Simulation summary

When the aqueous GeCl(OH)₂-OGeH₃ + HF₂⁻ reaction (Ge–O cleavage, GeO₂ cluster model) (3 further explicit waters, etchant at 1 mol/L, associative path) is calculated with LC-ωPBE-D3(BJ)/SMD//B3LYP-D4 (remark: this method missed its lab check), the Δ‡G at 25 °C (greatest increase from the reactants or any preceding local minimum) is 33.8 kJ/mol and the decadic logarithm of the Eyring–Polanyi rate per bond in s⁻¹ at 25 °C with etchant at 1 mol dm⁻³ is 6.9. We ran r²SCAN-D4/SMD//B3LYP-D4 on Si–Ge bond oxidation by peracetic acid in water (SiH₂(OH)–GeH₃ cluster model of SiGe) (3 further explicit waters, etchant at 1 mol/L, multistep oxidation) (remark: this method missed its lab check; ωB97M-V's barriers for Ge and SiGe are far above those from measured etch rates) and found that its Δ‡G at 25 °C (greatest increase from the reactants or any preceding local minimum) is 57.3 kJ/mol and its decadic logarithm of the Eyring–Polanyi rate per bond in s⁻¹ at 25 °C with etchant at 1 mol dm⁻³ is 2.8. When hydrolytic Si–N scission by the acid H₃O⁺(aq) in a Si(NHSiH₃)(NH₂)₂-NH₂ cluster representing silicon nitride (3 further explicit waters, etchant at 1 mol/L, associative path) is calculated with r²SCAN-D4/SMD//B3LYP-D4 (remark: this method missed its lab check; ωB97M-V's Si-N barriers are far below those from measured etch rates), the Δ‡G at 25 °C (greatest increase from the reactants or any preceding local minimum) is 28.9 kJ/mol and the decadic logarithm of the Eyring–Polanyi rate per bond in s⁻¹ at 25 °C with etchant at 1 mol dm⁻³ is 7.7. We ran ωB97M-V/SMD//B3LYP-D4 on Si–H bond cleavage in the silicon cluster model SiH(SiH₃)₂-H by HF₂⁻ in aqueous solution (2 further explicit waters, etchant at 1 mol/L, associative path) (remark: this method missed its lab check) and found that its Δ‡G at 25 °C (greatest increase from the reactants or any preceding local minimum) is 76.7 kJ/mol, its decadic logarithm of the Eyring–Polanyi rate per bond in s⁻¹ at 25 °C with etchant at 1 mol dm⁻³ is -0.7 and its Eyring log(k2/M⁻¹ s⁻¹) per bond at 25 °C and infinite dilution is -0.7. When the cleavage of the Si–O bond by HF in water for the Si(OH)₂F-OSiH₃ cluster model of SiO₂ (no further explicit waters, etchant at 1 mol/L, associative path) is calculated with LC-ωPBE-D3(BJ)/SMD//B3LYP-D4 (remark: this method missed its lab check), the Δ‡G at 25 °C (greatest increase from the reactants or any preceding local minimum) is 93.8 kJ/mol and the decadic logarithm of the Eyring–Polanyi rate per bond in s⁻¹ at 25 °C with etchant at 1 mol dm⁻³ is -3.6. We ran ωB97M-V/C-PCM//B3LYP-D4 on the aqueous cleavage of the Si-Si bond of Si(OH)3-SiH2OH (a cluster model of silicon) by water (3 further explicit waters, in pure water, an alternative to the lowest path found, associative path) (remark: this method missed its lab check) and found that its Δ‡G at 25 °C (greatest increase from the reactants or any preceding local minimum) is 111.2 kJ/mol. We ran PBE0-D3(BJ)/SMD//B3LYP-D4 on the reaction in water of the NH₂O⁻ anion with the silicon nitride model compound SiF₃-NHSiH₃ to break the Si–N bond (3 further explicit waters, etchant at 1 mol/L, an alternative to the lowest path found, associative path) (remark: this method missed its lab check; rough, as a constrained structure stands in for a saddle; ωB97M-V's Si-N barriers are far below those from measured etch rates) and found that its Δ‡G at 25 °C (greatest increase from the reactants or any preceding local minimum) is 43.5 kJ/mol. When the aqueous cleavage of the Ge-Ge bond of GeH2(GeH3)-GeH3 (a cluster model of germanium) by HF with HCl (3 further explicit waters, etchant at 1 mol/L, its parts already together, an alternative to the lowest path found, dissociative path) is calculated with r²SCAN-D4/SMD//B3LYP-D4 (remark: this method missed its lab check; rough, as a constrained structure stands in for a saddle; ωB97M-V's barriers for Ge and SiGe are far above those from measured etch rates), the Δ‡G at 25 °C (greatest increase from the reactants or any preceding local minimum) is 166.5 kJ/mol. When the Si–N scission of a water-solvated silicon nitride cluster (Si(NH₂)₂(OH)-N(SiH₃)₂) by HF in combination with the H₃O⁺ cation (3 further explicit waters, etchant at 1 mol/L, its parts already together, associative path) is calculated with r²SCAN-D4/SMD//B3LYP-D4 (remark: this method missed its lab check; probably overstates the barrier, as another protonated group would leave first; ωB97M-V's Si-N barriers are far below those from measured etch rates), the Δ‡G at 25 °C (greatest increase from the reactants or any preceding local minimum) is 32.1 kJ/mol and the log10 of the per-bond transition state theory rate in s⁻¹ at 25 °C with 1 M preformed etchant complex is 7.2. When the wet-etch reaction in which HF₂⁻(aq) breaks the Si-Si bond of silicon native oxide modeled as a SiH(OSiH₃)(SiH₃)-SiH₃ cluster (3 further explicit waters, etchant at 1 mol/L, associative path) is calculated with ωB97M-V/C-PCM//B3LYP-D4 (remark: this method missed its lab check; rough, as its top isn't a saddle), the Δ‡G at 25 °C (greatest increase from the reactants or any preceding local minimum) is 83.9 kJ/mol and the decadic logarithm of the Eyring–Polanyi rate per bond in s⁻¹ at 25 °C with etchant at 1 mol dm⁻³ is -1.9. We ran ωB97M-V/C-PCM//B3LYP-D4 on the neutral aqueous hydrolysis of SiHF₂-H at the Si–H bond (3 further explicit waters, in pure water, an alternative to the lowest path found, associative path) (remark: this method missed its lab check; rough, as a constrained structure stands in for a saddle) and found that its Δ‡G at 25 °C (greatest increase from the reactants or any preceding local minimum) is 76.1 kJ/mol. We ran r²SCAN-D4/SMD//B3LYP-D4 on GeH₂(OH)–SiH₃ + H2O (aqueous Ge–Si cleavage, SiGe cluster model) (3 further explicit waters, in pure water, direct path with no adduct) (remark: this method missed its lab check; ωB97M-V's barriers for Ge and SiGe are far above those from measured etch rates) and found that its Δ‡G at 25 °C (greatest increase from the reactants or any preceding local minimum) is 160.2 kJ/mol and its log10 of the per-bond transition state theory rate in s⁻¹ at 25 °C in pure H2O is -15.3. When the aqueous cleavage of the Si-H bond of Si(OSiH3)3-H (a cluster model of silicon's native oxide) by HF with HCl (3 further explicit waters, etchant at 1 mol/L, its parts already together, associative path) is calculated with LC-ωPBE-D3(BJ)/SMD//B3LYP-D4 (remark: this method missed its lab check), the Δ‡G at 25 °C (greatest increase from the reactants or any preceding local minimum) is 89.8 kJ/mol and the log10 of the per-bond transition state theory rate in s⁻¹ at 25 °C with 1 M preformed etchant complex is -2.9. We ran r²SCAN-D4/SMD//B3LYP-D4 on the ZrF₃-NHZr(OH)₃ + H₃O⁺ acid hydrolysis reaction (aq, Zr–N cleavage, cluster model of oxidized Zr nitride surface) (3 further explicit waters, etchant at 1 mol/L, hydrolysis) (remark: this method missed its lab check; the metal has fewer neighbors than in many solids, so may react far more easily than its film; the metal may hold too few waters; ωB97M-V's barriers on metals are below measured ones; forms with a further bridge, which can be much lower, were left out) and found that its Δ‡G at 25 °C (greatest increase from the reactants or any preceding local minimum) is 52.6 kJ/mol and its decadic logarithm of the Eyring–Polanyi rate per bond in s⁻¹ at 25 °C with etchant at 1 mol dm⁻³ is 3.6. When the aqueous cleavage of the Ge-Cl bond of Ge(OH)3-Cl by HF with H3O⁺ (3 further explicit waters, etchant at 1 mol/L, its parts already together, associative path) is calculated with PBE0-D3(BJ)/SMD//B3LYP-D4 (remark: this method missed its lab check), the Δ‡G at 25 °C (greatest increase from the reactants or any preceding local minimum) is 46.3 kJ/mol and the log10 of the per-bond transition state theory rate in s⁻¹ at 25 °C with 1 M preformed etchant complex is 4.7. We ran DLPNO-CCSD(T)/CBS//B3LYP-D4 plus ωB97M-V/SMD solvation on the aqueous cleavage of the Si-Si bond of Si(OH)3-SiH3 (a cluster model of silicon) by OH⁻ (no further explicit waters, etchant at 1 mol/L, associative path) (remark: this method missed its lab check; with so few waters the separated reactants lie too high, so the etchant seems too reactive) and found that its Δ‡G at 25 °C (greatest increase from the reactants or any preceding local minimum) is 57.6 kJ/mol and its decadic logarithm of the Eyring–Polanyi rate per bond in s⁻¹ at 25 °C with etchant at 1 mol dm⁻³ is 2.7.